Simulation summary

Q: What does MACE-MPA-0+D3(BJ) (machine-learned potential) give for orthorhombic Cd1 Mg1 O4 Zn2 (Amm2) (+0.75% uniaxial deformation along [010])?
A: The energy relative to the unstrained cell is 0.186 meV/atom and the uniaxial stress, positive in tension is 0.582 GPa.

Task: estimate the Tersoff (force field) result for cubic Ge1 Si7 (P-43m) (-1% uniaxial deformation along [111]).
Answer: energy relative to the unstrained cell 1.066 meV/atom and uniaxial stress, positive in tension -1.690 GPa

Task: estimate the GGA-PBEsol result for tetragonal barium titanate (-0.5% uniaxial deformation along [001]).
Answer: energy relative to the unstrained cell 0.141 meV/atom and uniaxial stress, positive in tension -0.515 GPa

Q: What does LDA give for SnGeSi4 (P3m1) (+1.5% uniaxial strain along [1-100])?
A: The energy relative to the unstrained cell is 2.130 meV/atom and the uniaxial stress, positive in tension is 2.072 GPa.

Task: estimate the PET-MAD-S 1.6 (machine-learned potential) result for orthorhombic In2 N4 Sc1 Y1 (Pmmm) (under uniaxial strain of +3% in the [001] direction, other dimensions fixed).
Answer: energy relative to the unstrained cell 12.48 meV/atom and uniaxial stress, positive in tension 10.00 GPa

Task: estimate the GGA-PBE result for rhombohedral Al1 As2 B1 (R3m) (+2.4% uniaxial deformation along [1-100]).
Answer: energy relative to the unstrained cell 4.500 meV/atom and uniaxial stress, positive in tension 3.174 GPa

Q: What does SevenNet-l3i5 (machine-learned potential) give for tetragonal Cu2 N1 Ni2 (P4/mmm) (under uniaxial strain of +1.6% in the [110] direction, other dimensions fixed)?
A: The energy relative to the unstrained cell is 1.638 meV/atom and the uniaxial stress, positive in tension is 2.962 GPa.

Q: What does PBE+U give for cubic strontium titanate (+0.8% (001) biaxial strain)?
A: The energy relative to the unstrained cell is 1.702 meV/atom and the mean in-plane stress, positive in tension is 2.617 GPa.

Q: What does PET-OMAD-S (machine-learned potential) give for β-dimolybdenum nitride (biaxially strained by +3.6% in the (001) plane, cell otherwise fixed)?
A: The energy relative to the unstrained cell is 58.12 meV/atom and the mean in-plane stress, positive in tension is 20.12 GPa.

Task: estimate the MEAM (force field) result for rhombohedral Ni1 Pd1 (R-3m) (-1% uniaxial deformation along [11-20]).
Answer: energy relative to the unstrained cell 0.774 meV/atom and uniaxial stress, positive in tension -1.928 GPa

Task: estimate the PET-OMAD-S (machine-learned potential) result for L12 PdCu3 (+1% (111) biaxial strain).
Answer: energy relative to the unstrained cell 2.246 meV/atom and mean in-plane stress, positive in tension 2.877 GPa

Task: estimate the PET-MAD-S 1.6 (machine-learned potential) result for hexagonal Mo1 N2 Zr1 (P-6m2) (shear strain of +4.5% between the [1-100] and [11-20] directions).
Answer: energy relative to the unstrained cell 8.655 meV/atom and shear stress 5.751 GPa

Q: What does MACE-MPA-0+D3(BJ) (machine-learned potential) give for BaSrTi2O6 (Cm) (-1% biaxial strain in the (001) plane)?
A: The energy relative to the unstrained cell is 1.424 meV/atom and the mean in-plane stress, positive in tension is -1.295 GPa.

Q: What does MACE-MPA-0 (machine-learned potential) give for monoclinic Al2 Cl1 Ga2 La3 (Cm) (-0.8% uniaxial deformation along [010])?
A: The energy relative to the unstrained cell is 0.402 meV/atom and the uniaxial stress, positive in tension is -0.654 GPa.

Task: estimate the CHGNet 0.3.0+D3(BJ) (machine-learned potential) result for WSSe (P-3m1) (-1.5% uniaxial strain along [11-20]).
Answer: energy relative to the unstrained cell 1.152 meV/atom and uniaxial stress, positive in tension -1.548 GPa

Q: What does PET-OMAD-S (machine-learned potential) give for TiPd2Zn (P4/mmm) (+2% biaxial strain in the (001) plane)?
A: The energy relative to the unstrained cell is 7.103 meV/atom and the mean in-plane stress, positive in tension is 4.079 GPa.

Task: estimate the GGA-PBE result for hexagonal O1 Te2 Y2 (P-6m2) (+2% uniaxial deformation along [0001]).
Answer: energy relative to the unstrained cell 5.272 meV/atom and uniaxial stress, positive in tension 2.937 GPa

Q: What does LDA give for a nanosheet of Hf1 Se2 Te2 Zr1 (strained +1.2% along both in-plane axes)?
A: The energy relative to the unstrained cell is 1.804 meV/atom and the mean in-plane stress, positive in tension is 0.756 N/m.

Task: estimate the GGA-PBE result for a nanosheet of Ge1 O4 Sn1 (+1.6% uniaxial strain along the shortest lattice vector, other dimensions fixed).
Answer: energy relative to the unstrained cell 2.500 meV/atom and uniaxial stress, positive in tension 2.006 N/m

Task: estimate the MACE-MPA-0+D3(BJ) (machine-learned potential) result for orthorhombic Ba1 Cu1 F4 (Cmc2_1) (-1.5% (001) biaxial strain).
Answer: energy relative to the unstrained cell 1.449 meV/atom and mean in-plane stress, positive in tension -1.065 GPa

Q: What does Tersoff (force field) give for orthorhombic silica (Pna2_1) (+3% uniaxial deformation along [001])?
A: The energy relative to the unstrained cell is 4.189 meV/atom and the uniaxial stress, positive in tension is 2.927 GPa.

Task: estimate the GGA-PBE result for orthorhombic Ga2 Se1 Te3 Tl2 (Fmm2) (+2% (100) biaxial strain).
Answer: energy relative to the unstrained cell 2.906 meV/atom and mean in-plane stress, positive in tension 0.768 GPa

Task: estimate the r²SCAN result for rhombohedral Si4 Sn1 (R3m) (-0.75% (0001) biaxial strain).
Answer: energy relative to the unstrained cell 1.515 meV/atom and mean in-plane stress, positive in tension -1.436 GPa

Task: estimate the PET-OMat-S (machine-learned potential) result for ZrTaNbN3 (Imm2) (+1% uniaxial strain along [100]).
Answer: energy relative to the unstrained cell 0.815 meV/atom and uniaxial stress, positive in tension 2.349 GPa

Q: What does PET-MAD-S 1.6 (machine-learned potential) give for rhombohedral scandium aluminate (R3m) (-1% uniaxial deformation along [11-20])?
A: The energy relative to the unstrained cell is 0.759 meV/atom and the uniaxial stress, positive in tension is -2.347 GPa.

Q: What does SevenNet-l3i5 (machine-learned potential) give for orthorhombic O9 Pb3 Ti2 Zr1 (Pmm2) (biaxially strained by +2% in the (001) plane, cell otherwise fixed) (remark: doubtful: it relaxed to a cell whose proportions differ from the given one's by over 8%)?
A: The energy relative to the unstrained cell is 8.631 meV/atom and the mean in-plane stress, positive in tension is 4.553 GPa.

Task: estimate the PET-OMAD-S (machine-learned potential) result for hexagonal C2 V1 W1 (P-6m2) (shear strain of +6.75% between the [1-100] and [0001] directions).
Answer: energy relative to the unstrained cell 20.15 meV/atom and shear stress 8.520 GPa

Q: What does r²SCAN give for SnGeS3Se (P1) (+3% biaxial strain in the (001) plane, other dimensions held)?
A: The energy relative to the unstrained cell is 4.988 meV/atom and the mean in-plane stress, positive in tension is 0.890 GPa.

Task: estimate the PBE+D3(BJ) result for monoclinic Hf1 Pt1 S4 (P2/m) (-0.8% (001) biaxial strain).
Answer: energy relative to the unstrained cell 0.892 meV/atom and mean in-plane stress, positive in tension -0.913 GPa

Task: estimate the EAM (force field) result for cubic Au3 Cu1 (Pm-3m) (+1% (001) biaxial strain).
Answer: energy relative to the unstrained cell 1.000 meV/atom and mean in-plane stress, positive in tension 0.989 GPa

Task: estimate the GGA-PBEsol result for monoclinic B2 N6 Sc3 Y1 (Cm) (-3% (100) biaxial strain).
Answer: energy relative to the unstrained cell 16.59 meV/atom and mean in-plane stress, positive in tension -6.211 GPa

Task: estimate the CHGNet 0.3.0 (machine-learned potential) result for Li3Fe3TeO8 (R-3m) (-0.8% uniaxial strain along [0001]).
Answer: energy relative to the unstrained cell 0.161 meV/atom and uniaxial stress, positive in tension -0.629 GPa